DFT results

Compound	Symmetry	System	Functional	Energy relative to the unstrained cell [meV/atom]	Shear stress [GPa]
Ag₂PbSnSe₄	I-4	+3.38% [110]/[001] shear strain	PBE+D3(BJ)	-2.572	-0.357